At the LAK on r2SCAN geometries level, an O atom (bonded to 1 In, 2 Ga and 1 Zn; 3.87 Å from the defect) at an O vacancy holding one H (charge -1; as H on metal; the missing O was bonded to 3 Ga; nearest metals Ga at 1.4 Å, Zn at 2.0 Å, Ga at 2.3 Å, Zn at 3.0 Å and Ga at 3.2 Å) in a-In–Ga–Zn–O with cation ratio In:Ga:Zn = 1:2:1 (remark: such values missed their lab check; a learned potential made the glass; metals trap two of the electrons, and in HSE06 such forms are almost never as stable as charge +1) shows an electric quadrupole coupling constant C_Q of the O-17 nucleus of 2.53 MHz.

According to BEEF-vdW on rev-vdW-DF2 geometries, an ordered monolayer of the thiol C8H18S (R-SH → RS* + ½ H2, R = octyl) on bare Co(0001) substrate (4.76 molecules per nm², 1 per cell) (remark: not checked against measurements; uncertain by about 0.2 μB) has a spin moment of the ferromagnetic slab after coating minus that before of -0.5 μB per molecule.

At the PBE0-D3(BJ)//ωB97X-D3(BJ) level, the gas-phase dissociative electron attachment e⁻ + MoCp2(NH2)2 → MoCp(NH2)2 + Cp⁻ (remark: not checked against measurements; a ground state's spin is unsure) shows a 0 K thermochemical threshold energy of 0.52 eV.

At the ωB97M-V//ωB97X-D3(BJ) level, the gas-phase dissociation Co(SiCl3)(CO)⁺ (rearranged) → Co(SiCl3)⁺ (rearranged) + CO (remark: not checked against measurements; a ground state's spin is unsure) shows an energy of dissociation at 0 K of 1.70 eV.

According to r²SCAN, an O atom (bonded to 1 In and 2 Ga; 3.47 Å from the defect) at an O vacancy (charge +2; the missing O was bonded to 2 In and 1 Zn; nearest metals Zn at 2.0 Å, In at 2.3 Å, In at 2.6 Å, Ga at 3.2 Å and Zn at 3.3 Å) in a-In–Ga–Zn–O with cation ratio In:Ga:Zn = 3:1:2 (remark: not checked against measurements; a learned potential made the glass; without the cell's charged background, about 0.2 eV higher per unit of positive charge; with the core hole its sign may differ) has an O 1s binding energy shift in the initial-state approximation, relative to the O mean in the pristine film of 0.52 eV and an O 1s BE shift (initial state only, same atom, defective minus pristine) of 0.05 eV.

At the PBEsol + Boltzmann transport with a constant mean free path level, TaSe$_{3}$ (tantalum triselenide) in P2$_{1}$/m (r2SCAN structure, axes b < a < c) (remark: the same calculation in r2SCAN missed its lab check; without dispersion, so weakly bound layers or chains may lie too far apart; the mean Hall coefficient's sign depends on the scattering that is assumed; so anisotropic that a polycrystal's value can lie far from the mean) shows an ordinary Hall effect (OHE) coefficient averaged over orientations at 295 K (weak field, negative for electrons) of 43.8 ×10⁻¹⁰ m³/C.

At the a collision-limit estimate on ωB97M(2)//PBE0-D3(BJ) level, the gas-phase reaction SeMe(SiH3) → SeMe + SiH3 (remark: not checked against measurements) shows a log10 of an upper bound on the high-pressure rate constant in s⁻¹ at 200 °C of -16.8, a log10 of an upper bound on the high-pressure rate constant in s⁻¹ at 300 °C of -10.8 and a log10 of an upper bound on the high-pressure rate constant in s⁻¹ at 400 °C of -6.6.

According to HSE06//r2SCAN+rVV10, the removal of one surface atom as SiF2(g) on Si(111) terminated with 1 ML H (one per top Si atom) and loaded with 2.6 HF/nm² (1.15 nm² cell) (remark: not checked against measurements; a rebuilt layer, which a real surface needn't reach; an upper bound) has a ΔE$_{removal}$ at the most favorable site found, with any ligands drawn from the surface of 1.92 eV.